{"formula": "gaseous NiHI", "case": "name: hydridoiodonickel", "xc": "CCSD(T)//ωB97X-D3(BJ)", "remark": "not checked against measurements", "VIE [eV]": 9.43, "adiabatic ionization potential with rearrangement of the cation [eV]": 7.99, "EA (adiabatic) [eV]": 2.79}